hexagonal Y3CuPbS7 (P63) was studied in HSE06 hybrid DFT, where its ρ equals 4.877 g/cc, its mean nearest-neighbour distance equals 2.454 Å, its lattice parameter a equals 9.727 Å, its c-axis length equals 6.333 Å and its ⟨d_NN⟩ (Pb site, 4-fold coordination) equals 2.477 Å.

Within DFT (PBEsol), rhombohedral Hg5S2SeTe2 (R3m) is found to have a V/N of 29.6 Å^3/atom.

Nb4AsP3 (Pmm2) (-4.5% biaxial strain in the (001) plane, other dimensions held) was studied in r2SCAN meta-GGA, where its DOS within ~0.2 eV of E_F equals 0.153 states/eV per atom, its energy difference ΔE with respect to the unstrained lattice equals 110.6 meV atom⁻¹ and its average in-plane stress (σ_xx + σ_yy)/2 (tensile > 0) equals -26.53 GPa.

Within HSE06 hybrid DFT, trigonal KSbS2 (P-3m1) (remark: without LO-TO splitting) is found to have a highest phonon wavenumber at q = 0 (without LO–TO splitting) of 259 cm⁻¹.

Within HSE06 hybrid DFT, rhombohedral CdZn2In2O6 (R3m) ((11-20) in-plane biaxial strain of +3%) is found to have a V/N of 13.9 Å^3/atom.

Within HSE06 hybrid DFT, tetragonal KRb3In4Pb2Sn2 (I4mm) is found to have a theoretical bandgap energy of 0.00 eV.

tetragonal Ge2SSe (I41/amd) was studied in BEEF-vdW, where its lowest zone-center optical phonon frequency (negative if imaginary) equals -137.3 cm⁻¹.

Within MEAM (force field), orthorhombic Ti5Pd (Cmmm) (uniaxial strain ε = +3% along [100]) (remark: without LO-TO splitting) is found to have a highest phonon wavenumber at q = 0 (without LO–TO splitting) of 371 cm⁻¹.

Al2In2N2PAs (Pmm2) (+2% biaxial strain in the (100) plane) was studied in HSE06 hybrid DFT, where its V/N equals 18.1 Å^3/atom.

tetragonal MgY2Li (P4mm) was studied in AM05, where its V/N equals 26.2 Å^3/atom.

tetragonal AgCd2GaTe4 (I-42m) (under biaxial strain of +1% in the (001) plane, other dimensions fixed) was studied in DD-r2SCANH, where its theoretical bandgap energy equals 1.45 eV.

ilmenite-type ZnGeO3 was studied in r2SCAN meta-GGA, where its total (electronic + ionic) dielectric constant equals 14.1.